Crystal & System & Theory & Remark & Site-averaged germanium effective coordination number & Average bond length around germanium [Å] & avg. Ge partial charge (Bader) [e] & Average change in the vectors between bonded atoms far from any dopant [Å] \\
\hline
a free-standing (001) film of 6 cation layers cut from antipolar orthorhombic (Pbca) Hf0.5Zr0.5O2 & indexed on a 10.0 × 5.2 × 5.1 Å cell, Hf and Zr in alternate planes, bare, doped with 1 Ge for Hf per 53 Å² cell, dopants in the outermost cation layer & r2SCAN+rVV10 & not checked against measurements & 3.9 & 1.761 & 2.43 & 0.01 \\
free-standing TiO$_2$ in the rutile structure (P42/mnm, (110) slab, thickness = 6 cation layers) & dopants in the second cation layer: 1 Ge for Ti in a bare 2×1 cell of 38 Å² & r2SCAN+rVV10 & not checked against measurements & 5.9 & 1.902 & 2.56 & 0.00 \\